First-principles data

crystal; space group; functional; ⟨dNN⟩ for Cd [angstrom]
BaCdOSe; Pm, no. 6; PBE; 2.208